{"formula": "δ-GaSe", "case": "2D form, number of layers: 1", "xc": "r2SCAN+D3(BJ)", "harmonic mean of the directional hole effective masses [mₑ]": 3.044}
{"formula": "HfMoO₅", "sg": "#8", "xc": "DFT-r2SCAN", "remark": "doubtful", "harmonic mean of the directional hole effective masses [mₑ]": 1.606}
{"formula": "Na₃OBr", "sg": "#221", "xc": "DFT (LDA)", "harmonic mean of the directional hole effective masses [mₑ]": 1.279}
{"formula": "LaYAl₂O₆", "sg": "#155", "xc": "DFT (LDA)", "harmonic mean of the directional hole effective masses [mₑ]": 0.982, "Γ-point frequency of the computational cell's topmost phonon branch [cm^-1]": 777.1}
{"formula": "MgHgS₂", "sg": "#115", "xc": "DFT-PBEsol", "harmonic mean of the directional hole effective masses [mₑ]": 0.342}
{"formula": "Mg2TeSe", "sg": "R-3m", "xc": "mBJ", "harmonic mean of the directional hole effective masses [mₑ]": 0.381}
{"formula": "Ba₂Pb₂Hf₂ZrTiO₁₂", "sg": "#69", "xc": "DFT-PBEsol", "harmonic mean of the directional hole effective masses [mₑ]": 0.548}
{"formula": "ZnCdSn₂O₆", "sg": "#146", "xc": "DFT-PBE", "remark": "doubtful", "harmonic mean of the directional hole effective masses [mₑ]": 2.624}
{"formula": "BaSrCa₂F₈", "sg": "#10", "xc": "PW91", "remark": "doubtful", "harmonic mean of the directional hole effective masses [mₑ]": 3.491}
{"formula": "LaSbO₄", "sg": "#60", "xc": "DFT-r2SCAN", "harmonic mean of the directional hole effective masses [mₑ]": 1.373}
{"formula": "CsK3Li2La2Cl12", "sg": "P-4m2", "xc": "DFT-PBE", "remark": "doubtful", "harmonic mean of the directional hole effective masses [mₑ]": 2.019}
{"formula": "BiSbTe₃", "sg": "#10", "xc": "PBE+D3", "harmonic mean of the directional hole effective masses [mₑ]": 0.116, "experimental value": "BiSbTe3 (R-3m): hole mass = 0.14 m_e (single crystal, cyclotron mass, field normal to sample surface, p-type metallic sample, Shubnikov-de Haas oscillations)"}